Within PBEsol on r2SCAN geometries, interstitially incorporated Sb in amorphous TiSi (initially placed in the largest voids and relaxed, averaged over sites) (remark: the same calculation in r2SCAN missed its lab check; a learned potential made the glass; single hops understate the barrier to diffusion) is found to have a barrier of the easiest single hop of 1.73 eV and a solution energy at the easiest hop's saddle (against bulk Sb) of 2.74 eV. gaseous SiH(NH2)3 (name: triaminosilane) was studied in binary-encounter-Bethe (BEB) theory on Hartree-Fock orbitals with an ωB97M-V threshold (remark: this method missed its lab check), where its peak total electron-impact ionization cross section equals 10.9 Å². Within transition-state theory on r2SCAN+rVV10, the reaction O-SiH2(SiH3)* + NH3 → O-SiH2(NH2)* + SiH4 (co-reactant's ligand exchange; following O-H* + Si3H8 → O-SiH2(SiH3)* + SiH4; the grafted Si is bonded to one O of the surface) on low-cristobalite SiO2(101) carrying 4.9 single (Q³) SiOH groups per 100 Å² (calculated in a cell of 1.63 square nanometers) (remark: this method missed its lab check on barriers; a higher saddle may lie on the way) is found to have a log10 of the rate constant of crossing the barrier in s⁻¹ (from the adsorbed state, 300 °C) of -2.3 and a log10 of the rate constant of crossing the barrier in s⁻¹ (from the adsorbed state, 400 °C) of -0.2. The O atom (of those within 4 Å) whose 1s level changes most at an O vacancy (charge +2) in In-Ga-Zn oxide (amorphous, 3:1:2 metal atomic ratio) was studied in r2SCAN with half a core hole (remark: such values missed their lab check; a learned potential made the glass; some sites aren't minima in HSE06; some sites include a lasting rearrangement of the glass), where its shift of the centroid of the O K-edge absorption (relative to the same atom without the defect, mean over 29 sites) equals -0.10 eV, its shift of the centroid of the O K-edge absorption (relative to the same atom without the defect, lowest of 29 sites) equals -0.85 eV, its shift of the centroid of the O K-edge absorption (relative to the same atom without the defect, highest of 29 sites) equals 0.58 eV, its scatter (1σ) of the shift of the centroid of the O K-edge absorption (over 29 sites) equals 0.28 eV, its shift of the centroid of the O K-edge absorption (relative to the same atom without the defect, mean over the 6 sites where it's bonded to 2 In, 1 Ga and 1 Zn) equals -0.22 eV and its shift of the centroid of the O K-edge absorption (relative to the same atom without the defect, mean over the 5 sites where it's bonded to 2 In and 2 Zn) equals -0.07 eV. An O atom (neighbours Ga at 1.91 Å (which has 5 O), Ga at 1.96 Å (4 O), Ga at 1.97 Å (5 O), Ga at 2.14 Å (4 O)) in am-Ga2O3 (pristine structure from quench run 5, 1 eV line broadening, absolute energy scale set by the measured peak of ZnO) was studied in LAK with a full core hole on r2SCAN geometries (remark: not checked against measurements; a learned potential made the glass), where its peak cross-section of the O K-edge absorption (1st of 3 peaks) equals 1.53 Mb, its peak cross-section of the O K-edge absorption (2nd of 3 peaks) equals 0.90 Mb and its peak cross-section of the O K-edge absorption (3rd of 3 peaks) equals 0.32 Mb. Within PBEsol on r2SCAN geometries, Li migration by the vacancy mechanism in PtAl2 (space group Fm-3m) (on Al's site, paired with a vacancy of Al) (remark: the same calculation in r2SCAN missed its lab check) is found to have an activation energy of diffusion at a fixed vacancy concentration of 0.91 eV. a single Co adatom on 1.5%-biaxially-tensile-strained monolayer WS2 was studied in r2SCAN+rVV10, where its distance to the nearest S atom (at the easiest hop's saddle) equals 2.04 Å, its height above the clean surface's outermost atom (at the easiest hop's saddle) equals 1.02 Å, its Bader charge (at the easiest hop's saddle) equals 0.53 e and its magnitude of its Hirshfeld spin moment (at the easiest hop's saddle) equals 1.29 μB. Within DD-PBE0 on HSE06 geometries, Ni replacing Si (Ni_Si) in zinc-blende SiGe (space group F-43m) (an ordered alloy, charge -1, spin 1/2, about Cs symmetry, nucleus: Ge with 1 Ni at 2.35 Å and 3 Si at 2.39 to 2.44 Å, 2.35 Å from the atom with the most spin, mean of 2 alike) (remark: not the lowest state that a search found; not HSE06's ground state; the isotropic part lacks core polarization) is found to have an isotropic ⁷³Ge hyperfine coupling a of -53.1 MHz and an axial ⁷³Ge hyperfine coupling b (A∥ = a + 2b) of -4.04 MHz.